| Crystal | Functional | Remark | Segregation energy from its most stable site in bulk Cu (negative if bound) [eV] |
|---|---|---|---|
| H diffusion along the Σ13 (320)[001] symmetric tilt grain boundary in fcc Cu | RPBE | the same calculation in r2SCAN missed its lab check | -0.19 |